MnP-type platinum silicide, uniaxial strain ε = +1.5% along [100] by DFT (PBEsol) => maximum first-shell Si–neighbour separation r_max 2.873 Å, avg. transverse strain εT -0.466 %